First-principles data

InCuLaSr [F4̄3m] was studied in r2SCAN-L, where its formation energy per atom equals -0.3 eV/atom.
Within r2SCAN+rVV10, SnHfS₄ [C2/c] is found to have a formation energy per atom of -1.2 eV/atom.
In₇As₄Sb₃ [R3m] was studied in r²SCAN, where its formation energy per atom equals -0.3 eV/atom.
Ag₇Ni [Fm3̄m] was studied in PET-OMat-S (machine-learned potential), where its formation energy per atom equals 0.1 eV/atom.
ordered Sn₂Se₀.₅S₂.₅ [Pm] was studied in DFT-LDA, where its formation energy per atom equals -0.5 eV/atom.
SnCu₂BeS₄ [I4̄2m] was studied in PET-OMAD-S (machine-learned potential), where its formation energy per atom equals -0.5 eV/atom.
Sn₂Si₂CGe₃ [Pmm2] was studied in HSE, where its formation energy per atom equals 0.4 eV/atom.
Experiment gives SnCu3 (Pmmn) a formation enthalpy of -32.8 kJ/mol, or -0.085 eV/atom (orthorhombic Cu3Ti type). Within r2SCAN+SOC, ε-SnCu₃ [Pmmn] (remark: doubtful: it includes the strain energy of another functional's geometry) is found to have a formation energy per atom of 0.0 eV/atom.
Within r2SCAN+SOC, TiZnAg₂S₂Te₂ [Fmm2] (remark: doubtful: it includes the strain energy of another functional's geometry) is found to have a formation energy per atom of -0.6 eV/atom.
InCdRbI₆ [P312] was studied in DFT-LDA (remark: doubtful: it includes the strain energy of another functional's geometry), where its formation energy per atom equals -1.0 eV/atom.
As measured, Hf2Si (I4/mcm) has a formation enthalpy of -190 kJ/mol, or -0.65 eV/atom (298 K). Hf₂Si [P6₃/mmc] was studied in r²SCAN, where its formation energy per atom equals -0.5 eV/atom.
Within DFT-LDA, Li2MgSnSe2Te2 [C2] is found to have a formation energy per atom of -0.8 eV/atom.